Computed values

According to r2SCAN, Zn migration by the interstitial mechanism in RuSi (Pm-3m) has a μ(Zn) at the transition state of 0 μ_B, a transition-state relaxation volume of 25.3 Å³, a closest Zn-Si contact in the saddle-point configuration of 2.11 Å and a closest Zn-Ru contact in the saddle-point configuration of 2.32 Å.